* substitutional Sc at the Si site 2.1 Å below the Ru/Si-terminated CsCl-type RuSi(110) surface: rev-vdW-DF2 height of Sc above the clean surface's top atoms -2.09 Å, displacement of Sc from the lattice site 0.01 Å, distance from Sc to the nearest Ru 2.57 Å, distance from Sc to the nearest Si 2.90 Å, Bader charge of Sc 1.35 e, largest displacement of a host atom 0.15 Å
* initially bare W(110), after adding 14.2 F per nm², one impact of a neutral 25 eV Ar atom, incident along the normal, aimed at a point 0.1 Å from the highest W atom, on a line that passes 1.27 Å from F 1.6 Å above the top and 1.48 Å from F 1.6 Å above the top, slab at 0 K: RPBE on r2SCAN geometries (remark: not checked against measurements; one trajectory, not a mean) lasting energy change (of the relaxed slab and whatever left it, at rest, over the untouched slab and the free projectile) 8.45 eV
* O interstitial in amorphous In-Ga-Zn-O (In:Ga:Zn = 1:3:6), mean across sites: HISS (remark: a learned potential made the glass; not checked against measurements; it may sooner change its charge at most sites; a lower hop is often missed) lowest single-hop barrier (charge 0, the O-O bond passes to another pair of O) 1.80 eV
* Ga DB (3 N back-bonds) with Si on the Ga site, SiO2 on polar Al0.25Ga0.75N, near-interface, 0.6 Å deep in Al0.25Ga0.75N, measured from interface 1, its cation face (0001) adjoining SiO2: HSE06 (remark: one site in one model; one charge is only metastable; the defect moves or rebonds away from this site; the carrier is trapped on other atoms nearby; this method missed its lab check) transition level above valence band of Al0.25Ga0.75N (0/-2) 4.06 eV, transition level above valence band of Al0.25Ga0.75N (-1/-2) 4.06 eV
* Si(100)-(2×1), with one H on each dimer atom, O atom (in C6H14O3V; bonded to V) of the adsorbed product of the step Si-H* + VO(OiPr)3 → Si-VO(OiPr)2* + iPrOH, coverage 0.85 per nm²: r2SCAN on r2SCAN+rVV10 geometries (remark: the product may have lower forms) Bader charge of O (ground state) -0.81 e
* hexafluorobutadiene adsorbed on chlorinated rutile TiO2(110), with 2.6 terminal Cl and 2.6 bridging Cl per nm², adsorbed without dissociation, 0.87/nm²: r2SCAN+rVV10 shortest bond from adsorbate F to surface Ti 2.29 Å, largest change in C-F bond length on adsorption 0.038 Å, largest change in C-C bond length on adsorption -0.019 Å
* SiO2 (amorphous, 4.1 surface F per nm²), C atom (bonded to 2 H, N and C; C-N 1.46 Å, C-C 1.52 Å; one of 7 alike) of intact adsorbed Hf(NEt2)4, surface concentration Γ = 0.69 nm⁻²: PBEsol ΔSCF on r2SCAN+rVV10 geometries (remark: not checked against measurements; one small patch, and a learned potential made the glass; the surface is metastable, as it has a lower form) core-level C 1s binding-energy shift (relative to C bonded to 2 H, N and C in gaseous Hf(NEt2)4, a mean over 8 such atoms) 0.44 eV
* a-La2Si2O7, one He atom, at one cell's bottleneck, in a ring of 4 La and 4 O atoms, centred 1.65 Å from the nearest atom of the undisturbed glass, closest contact He to O 2.08 Å, at the transition state: r2SCAN+rVV10 (remark: a learned potential made the glass; bonds of the glass change) Bader charge of He -0.03 e, largest displacement of an atom of the glass 0.67 Å, strain energy of the glass 0.32 eV
* amorphous In-Ga-Zn oxide (In:Ga:Zn = 5:1:3), Zn atom (bonded to 4 O; 2.18 Å from the defect) at an O vacancy (charge +2; the missing O was bonded to 3 In and 1 Zn; nearest metals Zn at 2.2 Å, In at 2.4 Å, In at 2.5 Å, In at 2.6 Å and In at 3.0 Å): r2SCAN (remark: not checked against measurements; a learned potential made the glass; without the cell's charged background, about 0.2 eV higher per unit of positive charge; with the core hole its sign may differ) initial-state Zn 1s binding-energy shift (relative to its element's mean in the defect-free film) 0.54 eV, initial-state Zn 1s binding-energy shift (relative to the same atom without the defect) 0.33 eV
* titanium disilicide (TiSi2) (Fddd), S on Si's site near Si on Ti's site, lattice parameters ordered a < b < c: LAK + defect scattering theory (remark: not checked against measurements) residual resistivity in the dilute limit (averaged over directions) 30.3 μΩ cm per at.%
* Hf(HI)NI3 adsorbed on the Hf/N-terminated HfN(100) surface: rev-vdW-DF2 net Bader charge on the adsorbate -1.35 e, work function change on adsorption (one adsorbate per 1.03 nm²) 0.84 eV, highest harmonic wavenumber of the adsorbate 2096 cm-1
* O vacancy with added NH near the interface of Al2SiO5 on GaN(0001), 0.8 Å into amorphous Al2SiO5 from interface 1 (Ga face, (0001), of GaN): HSE06 (remark: one site in one model; this method missed its lab check) transition level above valence band of GaN (+2/0) 1.15 eV